Calculated properties

## CdHgSTe in R3m
Stillinger-Weber (force field) results
remark: without LO-TO splitting
highest Γ-point phonon frequency: 328 1/cm

## ordered Cd<sub>0.5</sub>Mg<sub>0.25</sub>Zn<sub>0.25</sub>Cl<sub>2</sub>, 2D sheet
revPBE results
electron affinity χ: 3.64 eV